Simulation summary

HSE06 ΔSCF on r2SCAN geometries predicts that an O atom (neighbours Zn at 1.86 Å (which has 4 O), Zn at 1.95 Å (4 O), In at 2.02 Å (5 O); 2.81 Å from the defect) at an O vacancy holding one H (charge -1; as H on metal; the missing O was bonded to 1 Ga and 3 Zn; nearest metals Zn at 1.7 Å, Ga at 2.1 Å, Zn at 2.5 Å, Zn at 2.8 Å and In at 2.8 Å) in amorphous In-Ga-Zn oxide (In:Ga:Zn = 2:1:2) (remark: not checked against measurements; a learned potential made the glass; it may ionize in a larger cell; metals trap two of the electrons, and in HSE06 such forms are almost never as stable as charge +1; without the cell's charged background, about 0.2 eV higher per unit of positive charge) has an O 1s core-level shift (CLS) from the mean O binding energy in the pristine film of -0.24 eV. r2SCAN ΔSCF predicts that an O atom (of a hydroxyl; neighbours Ga at 1.90 Å (which has 4 O), Zn at 2.08 Å (4 O), Zn at 2.26 Å (5 O); H at 1.012 Å; 1.01 Å from the defect) at interstitial H (charge +1; as a hydroxyl; nearest metals Ga at 2.4 Å, Zn at 2.4 Å, Zn at 2.5 Å, Ga at 2.6 Å and Zn at 2.7 Å) in amorphous Ga-Zn oxide (Ga:Zn = 1:5) (remark: a learned potential made the glass; without the cell's charged background, about 0.2 eV higher per unit of positive charge) has an O 1s core-level shift (CLS) from the mean O binding energy in the pristine film of 1.49 eV. LAK ΔSCF on r2SCAN geometries gives an O atom (of a hydroxyl; neighbours Zn at 1.89 Å (which has 2 O), Zn at 1.97 Å (4 O); H at 0.984 Å; 0.98 Å from the defect) at interstitial H (charge -1; as a hydroxyl; nearest metals Zn at 2.3 Å, Zn at 2.4 Å, Ga at 2.6 Å, Zn at 2.9 Å and Ga at 2.9 Å) in non-crystalline Ga-Zn oxide of metal composition Ga:Zn = 1:1 (remark: a learned potential made the glass; metals trap two of the electrons; includes a lasting rearrangement of the glass; without the cell's charged background, about 0.2 eV higher per unit of positive charge) an O 1s core-level shift (CLS) from the mean O binding energy in the pristine film of 0.95 eV. HSE06 ΔSCF on r2SCAN geometries gives an O atom (neighbours Ga at 1.89 Å (which has 4 O), Ga at 1.92 Å (4 O), Ga at 1.94 Å (4 O); 2.19 Å from the defect) at an O vacancy (charge +2; the missing O was bonded to 3 Ga; nearest metals Ga at 1.7 Å, Ga at 1.9 Å, Ga at 2.5 Å, Ga at 3.3 Å and Zn at 3.3 Å) in non-crystalline Ga-Zn oxide of metal composition Ga:Zn = 2:1 (remark: not checked against measurements; a learned potential made the glass; includes a lasting rearrangement of the glass; without the cell's charged background, about 0.2 eV higher per unit of positive charge) an O 1s core-level shift (CLS) from the mean O binding energy in the pristine film of 0.75 eV. r2SCAN ΔSCF on r2SCAN+rVV10 geometries predicts that an O atom (in C4H10AlO; bonded to C and Al) of reacted AlMe2(OiPr) (split into C4H10AlO (on Cu and O) and CH3 (on O)) on pristine Cu2O(111) (0.81 nm⁻² coverage) (remark: not checked against measurements; another termination may be more stable; the surface is metastable, as it has a lower form; includes a rearrangement of the slab; other products may be lower) has a BE(O 1s) − BE(O 1s of O bonded to C and Al in AlMe2(OiPr) gas) of -0.65 eV, an initial-state part of the O 1s shift (relative to O bonded to C and Al in gaseous AlMe2(OiPr)) of 0.76 eV and a final-state (screening) part of the O 1s shift (relative to O bonded to C and Al in gaseous AlMe2(OiPr)) of -1.41 eV. HSE06 ΔSCF on r2SCAN geometries gives the O atom (of those within 4 Å) whose 1s level changes most at an O vacancy holding one H (charge +1) in amorphous Ga-Zn oxide (Ga:Zn = 1:2) (remark: not checked against measurements; a learned potential made the glass; without the cell's charged background, about 0.2 eV higher per unit of positive charge; some sites include a lasting rearrangement of the glass) an O 1s BE shift vs. the defect-free film's O mean (average of 21 sites) of 0.21 eV, a XPS binding-energy shift of O 1s from the oxygen average in the defect-free film (lowest value among 21 sites) of -0.65 eV, a highest O 1s core-level shift among 21 sites, relative to the mean O 1s binding energy of the defect-free film of 1.02 eV, a site-averaged oxygen 1s core-electron binding energy shift (ΔCEBE) for the 5 sites bonded to 1 gallium and 2 zinc atoms, relative to the oxygen mean in the defect-free film of -0.04 eV and a site-averaged oxygen 1s core-electron binding energy shift (ΔCEBE) for the 10 sites bonded to 1 gallium and 3 zinc atoms, relative to the oxygen mean in the defect-free film of 0.23 eV. LAK ΔSCF on r2SCAN geometries predicts that an O atom (neighbours Ga at 1.88 Å (which has 4 O), Zn at 2.06 Å (4 O), Zn at 2.12 Å (5 O), In at 2.25 Å (6 O)) in amorphous In-Ga-Zn-O (In:Ga:Zn = 5:1:3) (defect-free quenched configuration #6) (remark: not checked against measurements; a learned potential made the glass) has an O 1s core-level shift (CLS) from the mean O binding energy in the pristine film of 0.34 eV. HSE06 ΔSCF gives an O atom (bonded to 1 H at 0.97 Å and 3 Al at 1.91 to 1.99 Å; bonded to the added H; 4.6 Å into the amorphous Al2O3 from the interface) at an O vacancy with added H and F (charge +2; 1.5 Å into the amorphous Al2O3 from the interface) in a stack of amorphous Al2O3 on amorphous In3GaZn2O8 (remark: atoms' shifts narrowly missed their lab check; one small model of the interface; includes a wider rearrangement of the stack) an O 1s core-level shift relative to the same atom in the defect-free structure of 3.47 eV. LAK ΔSCF on r2SCAN geometries predicts that an added O atom (bonded to 1 Al at 1.82 Å and 2 Hf at 2.00 to 2.13 Å; 1.8 Å into the amorphous HfO2 from the electrode's outer plane) at interstitial O (1.8 Å into the amorphous HfO2 from the electrode's outer plane) in a stack of amorphous HfO2 between Ti3AlC(001) electrodes (remark: atoms' shifts narrowly missed their lab check; one small model of the interface; the stack's own moments are left out; the shift's zero is unsure by a few tenths of an eV) has an O 1s binding energy minus its average over sites 3 to 5.5 Å from the metal in amorphous HfO2 without the defect of -0.43 eV. r2SCAN ΔSCF on HSE06 geometries gives an O atom (bonded to 2 Si at 1.64 to 1.65 Å with an angle of 157°; 3.5 Å from the defect's centre; 1.8 Å into the amorphous SiO2 from the interface) at a Ge dangling bond (backed by two Ge and one Si) (charge 0; spin moment 1 μB; 0.5 Å into the Si0.25Ge0.75 from the interface) in a stack of SiO2/relaxed Si0.25Ge0.75(001) (remark: atoms' shifts narrowly missed their lab check; one small model of the interface; the alloy is an ordered stand-in; the mean of any spin-split line) an O 1s binding energy shift relative to the average inside the defect-free amorphous SiO2 of -0.52 eV. PBEsol ΔSCF on r2SCAN geometries predicts that an O atom (bonded to 1 Hf at 2.06 Å and 3 W at 2.08 to 2.19 Å; 2.9 Å from the defect's centre; 1.3 Å outside the electrode's outer plane) at C on O's site (1.5 Å outside the electrode's outer plane) in a stack of m-HfO2(010) between two W(110) contacts (5.6 extra O/nm²) (remark: atoms' shifts narrowly missed their lab check; one small model of the interface) has an O 1s core-level shift relative to the same atom in the defect-free structure of 0.10 eV, a ΔEB^initial(O 1s) vs. the same atom without the defect of 0.18 eV and a contribution of final-state screening to the oxygen 1s XPS shift compared with the same atom without the defect of -0.08 eV. r2SCAN ΔSCF predicts that the Cu_i-Lu_Hf associate in m-HfO2 (charge 0, atom: O with 1 Cu at 1.89 Å, 2 Hf at 2.06 to 2.16 Å and 1 Lu at 2.22 Å, 1.9 Å from the defect) (remark: such values missed their lab check) has an oxygen 1s core-electron binding energy minus its value at the same site in the defect-free lattice of 0.43 eV, an O 1s binding energy minus its site-averaged value in the defect-free lattice of 0.19 eV, an initial-state component of the oxygen 1s XPS chemical shift, referenced to the same crystallographic site in the defect-free host of 0.50 eV and a final-state contribution to the O 1s core-level shift relative to the same site in the perfect crystal of -0.07 eV. HSE06 ΔSCF predicts that an O atom (bonded to 1 Si at 1.70 Å, 1 Ga at 1.99 Å and 1 In at 2.14 Å; bonded to the added Si; 3.3 Å into the amorphous InGaZn4O7 from the interface) at Si on Zn's site with added H (charge +3; 3.7 Å into the amorphous InGaZn4O7 from the interface) in a stack of amorphous HfO2 on amorphous InGaZn4O7 (remark: atoms' shifts narrowly missed their lab check; one small model of the interface; includes a wider rearrangement of the stack) has an O 1s core-level shift relative to the same atom in the defect-free structure of 2.17 eV. r2SCAN ΔSCF gives an O atom (neighbours Ga at 1.85 Å (which has 4 O), Ga at 1.90 Å (4 O), Zn at 2.19 Å (5 O), Ga at 2.26 Å (5 O); 3.11 Å from the defect) at an O vacancy with one H 3.9 Å away (charge -1; as H on metal; the missing O was bonded to 1 Ga and 3 Zn; the metals nearest to the vacant site are Ga at 1.6 Å, Zn at 1.6 Å, Ga at 2.0 Å, Ga at 3.2 Å and Ga at 3.3 Å) in amorphous In-Ga-Zn-O (In:Ga:Zn = 1:3:2) (remark: not checked against measurements; a learned potential made the glass; it may ionize in a larger cell; metals trap two of the electrons, and in HSE06 such forms are almost never as stable as charge +1; without the cell's charged background, about 0.2 eV higher per unit of positive charge) an O 1s core-level shift (CLS) from the mean O binding energy in the pristine film of -0.03 eV. PBEsol ΔSCF on r2SCAN geometries predicts that an O atom (bonded to 2 W at 2.19 to 2.20 Å and 2 Hf at 2.23 to 2.25 Å; 2.6 Å from the defect's centre; 1.6 Å into the orthorhombic Hf0.5Zr0.5O2 from the electrode's outer plane that the polarization points away from) at an O vacancy (1.4 Å outside the electrode's outer plane that the polarization points away from) in a stack of orthorhombic Hf0.5Zr0.5O2 MIM structure (W(001) electrodes, O excess of 6.0 atoms/nm²) (remark: atoms' shifts narrowly missed their lab check; one small model of the interface; the stack has a lower, rebuilt form; atoms move off their sites; the defect has rebonded away from its first site; the shift's zero is unsure by a few tenths of an eV) has a ΔEB(O 1s) relative to the mean defect-free o-Hf0.5Zr0.5O2 line at 3–5.5 Å from the metal of -0.17 eV, an initial-state part of the O 1s shift (relative to the mean line 3 to 5.5 Å from the metal in the orthorhombic Hf0.5Zr0.5O2 without the defect) of 0.51 eV and a final-state (screening) part of the O 1s shift (relative to the mean line 3 to 5.5 Å from the metal in the orthorhombic Hf0.5Zr0.5O2 without the defect) of -0.68 eV. HSE06 ΔSCF gives an O atom (bonded to 1 H at 0.97 Å and 2 In at 2.15 to 2.22 Å; bonded to the added H; 6.9 Å into the amorphous InGaZnO4 from the interface) at W on Ga's site with added H (charge +4; 6.7 Å into the amorphous InGaZnO4 from the interface) in a stack of a-Al2O3-coated a-InGaZnO4 (remark: atoms' shifts narrowly missed their lab check; one small model of the interface; includes a wider rearrangement of the stack) an O 1s core-level shift relative to the same atom in the defect-free structure of 2.48 eV.